Simulation summary

When the (100) surface of Cs2N3Br (space group P4/mbm) (12.5 Å film) is calculated with r²SCAN, the electron affinity is 0.67 eV.
We ran HISS+SOC on the (11-20) surface of Cs2Y2S3Te (space group P3m1) (10.3 Å film) and found that its electron affinity is 1.51 eV.
When a (110)-oriented Tl₂Cu₂GeTe₄ surface (space group Fmm2, orthorhombic) (16.5 Å film) is calculated with HISS, the electron affinity is 4.36 eV.
When the (11-20) surface of InAlSe2 (space group R3m) (3.7 Å film) is calculated with HISS, the electron affinity is 4.71 eV.
When the (100) surface of Mg2Zn3S5 (space group I-4m2) (3.9 Å film) is calculated with r²SCAN, the electron affinity is 3.06 eV.
We ran r²SCAN on a (001)-oriented NaInSi₂O₆ clinopyroxene surface (5.1 Å film) and found that its electron affinity is 4.33 eV.
We ran r²SCAN+rVV10 on the (11-20) surface of NaFeO6I (space group P312) (5.0 Å film) and found that its electron affinity is 5.57 eV.
When a (100)-oriented Na₃GaI₄ surface (space group I4/mmm, tetragonal) (9.6 Å film) is calculated with r²SCAN, the electron affinity is 2.39 eV.
When a (100)-oriented Ga₃Al₂N₂P₃ surface (space group I4̄m2, tetragonal) (7.2 Å film) is calculated with GGA-PBEsol, the electron affinity is 4.39 eV.
When a (001)-oriented Rb₂CdF₄ surface (space group I4/mmm, tetragonal) (13.8 Å film) is calculated with GGA-PBEsol, the electron affinity is 1.88 eV.
We ran HSE on a (010)-oriented Rb₂Cu₂ZrS₄ surface (space group C2/m, monoclinic) (3.8 Å film) and found that its electron affinity is 1.56 eV.
When a (010)-oriented AuAlS₂ surface (space group P2/c, monoclinic) (10.6 Å film) is calculated with HSE, the electron affinity is 3.31 eV.
We ran r²SCAN on a (112̄0)-oriented Sr₂AsI surface (space group R3̄m, rhombohedral) (18.2 Å film) and found that its electron affinity is 2.03 eV.
We ran HSE on a (010)-oriented ZnGaNO surface (space group Pmc2₁, orthorhombic) (5.6 Å film) and found that its electron affinity is 3.74 eV.
When the (10-10) surface of SrSiV2O8 (space group P-3) (13.8 Å film) is calculated with HISS, the electron affinity is 4.66 eV.
We ran HISS on a (010)-oriented Sc₂BiSbO₈ surface (space group Cmmm, orthorhombic) (10.4 Å film) and found that its electron affinity is 6.31 eV.
We ran mTASK on a (010)-oriented Mg₃SeTe₂ surface (space group Cc, monoclinic) (20.0 Å film) and found that its electron affinity is 1.59 eV.
When a slab model of the (112̄0) surface of LiCeCu₂P₂ (about 8 Å thick, with La for the outermost Ce) is calculated with r²SCAN, the electron affinity is 3.18 eV.
We ran GGA-PBEsol on a (100)-oriented CsCaBr₃ surface (space group Cmcm, orthorhombic) (8.6 Å film) and found that its electron affinity is 2.30 eV.
When a (010)-oriented BaZn₂Sb₂ surface (space group Pnma, orthorhombic) (9.0 Å film) is calculated with EV93, the electron affinity is 2.48 eV.
When the (010) surface of K2Li2ThS4 (space group C2/m) (4.1 Å film) is calculated with r²SCAN, the electron affinity is 1.76 eV.
When the (11-20) surface of SrCuSb (space group P63/mmc) (6.7 Å film) is calculated with HSE, the electron affinity is 3.20 eV.
We ran r²SCAN on a 2D sheet of Cu₂ZrS₃ and found that its electron affinity is 4.60 eV.
We ran HSE12 on a (010)-oriented Cs₂In₂As₂O surface (space group C2/m, monoclinic) (10.8 Å film) and found that its electron affinity is 2.54 eV.
When a 2D sheet of Pt₃SeS₅ (space group Cm, monoclinic) (1 layer) is calculated with rVV10 (remark: doubtful), the electron affinity is 4.61 eV.
We ran r²SCAN+rVV10 on a (100)-oriented KGeNO surface (space group Pca2₁, orthorhombic) (5.7 Å film) and found that its electron affinity is 1.77 eV.
When a (112̄0)-oriented KMnSbI₆ surface (space group P312, trigonal) (3.8 Å film) is calculated with GGA-PBEsol (remark: doubtful: a label or description may not fit the structure that was computed), the electron affinity is 4.47 eV.
When the (010) surface of Mg2Cd3Se2Te3 (space group Imm2) (4.5 Å film) is calculated with DFT-LDA, the electron affinity is 3.67 eV.
When the (100) surface of YCuOSe (space group P4/nmm) (5.8 Å film) is calculated with mBEEF, the electron affinity is 2.88 eV.
When a (100)-oriented ordered Hg₀.₈Zn₀.₂S surface (space group I4̄m2, tetragonal) (6.1 Å film) is calculated with SOGGA, the electron affinity is 4.47 eV.
We ran r²SCAN on a (112̄0)-oriented ordered Mg₀.₂₅Hg₀.₂₅Zn₀.₅S surface (space group R3m, rhombohedral) (9.8 Å film) and found that its electron affinity is 3.83 eV.
When a (010)-oriented CaMg₂S₃ surface (space group Immm, orthorhombic) (13.5 Å film) is calculated with r²SCAN, the electron affinity is 1.71 eV.